First-principles data

compound & symmetry & system & method & remark & result \\
\hline
indium gallium zinc oxide & R3m, no. 160 & Nb$_\text{Zn}$ & r2SCAN with HSE06 band edges & further charges may be stable & number of unpaired electrons in the +3 charge state 0.00; number of unpaired electrons in the +2 charge state 1 \\
Ba$_4$O$_3$ (barium oxide) & P-43m, no. 215 & Cl$_\text{O}$ & r2SCAN+rVV10 with HSE06 band edges & - & number of unpaired electrons in the 0 charge state 1; number of unpaired electrons in the -1 charge state 2 \\